DFT results

With r2SCAN, we obtain for wurtzite Zn0.67Mg0.33O:In with 8.33% cation-site substitution and 4.17% of cation sites vacant for charge compensation (stress-free, one quasi-random Zn26Mg16In4O48 cell) (remark: not checked against measurements) an a lattice parameter of 3.329 Å and a unit-cell parameter c of 4.987 Å.
With HISS, we obtain for the O2 interstitial in amorphous In-Zn oxide with a cation ratio of In:Zn = 1:2 (at a site beside a void where it rests at charge 0 as a triplet O2 molecule, with O bonded to In at 2.52 Å, In at 2.55 Å, and O bonded to Zn at 2.49 Å) (remark: a learned potential made the glass; not checked against measurements, and a related check on crystals missed; one site in one model) a (0/-) CTL below the CBM of 1.30 eV.
With transition-state theory on HSE06-D3(BJ)//r²SCAN+rVV10, we obtain for the reaction Mo(CO)6 → Mo(CO)5* + CO at a full inhibitor layer of hexanethiol (bound by HexSH + OH* → C6H13S* + H2O; 4.5 per nm²) on OH-terminated amorphous Al2O3 (7.2 OH nm⁻²) (1.11 nm² cell, gas at 10 Pa) (remark: not checked against measurements; from a constrained structure, not a true saddle; one patch of a glass that a learned potential made; the final products' energy is unknown; the slab has a lower form; with estimated vibrations) a log₁₀ of the net reaction rate per surface site (s⁻¹) at 150 °C, side reactions ignored of -59.0, a log₁₀ of the net reaction rate per surface site (s⁻¹) at 250 °C, side reactions ignored of -47.8 and a log₁₀ of the net reaction rate per surface site (s⁻¹) at 350 °C, side reactions ignored of -40.1.
Calculations on As migration by the vacancy mechanism in zinc-blende InP in F-43m (path: the lowest for long-range travel, on P's site, paired with a vacancy of P, charge +1) with PBEsol (remark: a rival form or path lies close; the same calculation in r2SCAN missed its lab check) yield a lowest principal value of the elastic dipole difference, saddle point minus orientation-averaged ground state (positive = expansive) of -2.2 eV, a second-largest eigenvalue of the migration dipole tensor P_sad − ⟨Pgs⟩, ground state averaged over its orientations, positive sign for dilation of 0.3 eV and a highest principal value of the activation elastic dipole tensor (saddle point minus orientation-averaged ground state, positive for expansion) of 12.6 eV.
With B3LYP-D4/C-PCM, we obtain for the intermediate in the aqueous oxidation of the Si-Si bond of SiH(SiH3)F-SiH3 (a cluster model of silicon) by H2O2 (3 further explicit waters, etchant at 1 mol/L, multistep oxidation; at this point: adduct) a Si-Si bond distance (bond to the leaving group) of 2.354 Å, a length of the new Si-O bond of 1.938 Å and an angle of the new bond relative to the bond to the leaving group of 92 deg.
With PBE0-D3(BJ)//ωB97X-D3(BJ), we obtain for the gas-phase dissociative ionization e⁻ + Ru(CO)3(tBu-dad) → Ru(CO)2(tBu-dad)⁺ + CO + 2 e⁻ (tBu-dad: 1,4-di-tert-butyl-1,4-diazabutadiene) (remark: not checked against measurements) a thermodynamic energy threshold E_thr at 0 K of 7.37 eV.
With HSE06, we obtain for a tin-on-arsenic substitution in alpha-arsenic(III) telluride (on the 4i site with 6 Te neighbours at a mean 2.87 Å) (remark: a charge may not be stable; this method missed its lab check on levels) a zero-phonon line for hole capture in charge state -1 of 0.48 eV, a reorganization energy for hole capture by the q = -1 defect of 0.11 eV, a photoluminescence peak energy for radiative recombination of a valence-band hole with the defect in charge state -1 of 0.37 eV and a PL FWHM (300 K, hole capture, initial charge -1) of 0.18 eV.
Calculations on the solution-phase reaction C6H6O2 + [SiO(C6H4O2)(OH)2]²⁻ → H2O + [Si(C6H4O2)2(OH)2]²⁻ (solvent: water) (ligand, in any protonation state: catecholate) with ωB97M-V/C-PCM//B3LYP-D4 with no outer waters (remark: not checked against measurements, and ωB97M-V/SMD's mean absolute error on binding constants is 8.1 log units) yield a log K at 25 °C of 13.4.
Calculations on CO adsorbed on β-Si3N4(0001) with 6.0 NH2 and 6.0 NH per nm² (coverage 0.67 per nm², reacted: CH2NO (with NH2 from the surface, on Si)) with RPBE-D3//r²SCAN+rVV10 (remark: not checked against measurements; other products may be lower) yield an energy of reactive adsorption from the gas phase, negative for exothermic adsorption of -0.20 eV.
With ωB97M-V//PBE0-D3(BJ), we obtain for the gas-phase reaction COF2 → CF2 + O (remark: not checked against measurements) a bond dissociation enthalpy at 298 K of 656.6 kJ mol⁻¹, a ΔG_rxn at 298 K and 1 bar of 614 kJ mol⁻¹, a ΔG_rxn at 500 K and 1 bar of 584 kJ mol⁻¹ and a ΔG_rxn at 700 K and 1 bar of 555 kJ mol⁻¹.
Calculations on an F atom (bonded to C; F-C 1.38 Å; one of 3 alike) of intact adsorbed hexafluoroacetylacetone (enol) on pristine molybdenum (110) substrate (coverage 0.89 per nm²) with PBEsol ΔSCF on r²SCAN+rVV10 geometries (remark: not checked against measurements) yield a core-level F 1s binding-energy shift (relative to F bonded to C in gaseous Hhfac, 1.34 Å from its heavy neighbour, after adding the adsorbate-free surface's work function) of -2.28 eV.
Calculations on dissociative electron attachment to gas-phase CFCl2 yielding F⁻ and CCl2 with r²SCAN-D4//ωB97X-D3(BJ) (remark: not checked against measurements) yield a thermodynamic energy threshold E_thr at 0 K of 1.11 eV.